According to RPBE//rev-vdW-DF2, adsorbed CHCHCHCHC on Ru(0001) (remark: the same calculation in rev-vdW-DF2 missed its lab check) has a formation energy ΔE_f with respect to gaseous CH4 and H2 of 5.55 eV. At the RPBE//rev-vdW-DF2 level, adsorbed CH3CH(CH)OH on Rh(111) (remark: the same calculation in rev-vdW-DF2 missed its lab check; some starts fell apart, so it may be short-lived) shows a formation energy E_f with respect to gaseous CH4, H2O and H2 of 3.67 eV. At the RPBE//rev-vdW-DF2 level, cyclo-[CH(SiH2)CHCHCHCH] on Si-terminated CoSi2(111) (remark: the same calculation in rev-vdW-DF2 missed its lab check) shows a formation energy E_f with respect to gaseous SiH4, CH4 and H2 of 6.70 eV. At the RPBE//rev-vdW-DF2 level, CH3CH2CH adsorbed on Si-terminated hexagonal MoSi2(10-11) (remark: the same calculation in rev-vdW-DF2 missed its lab check) shows a formation energy ΔE_f with respect to gaseous CH4 and H2 of 2.35 eV.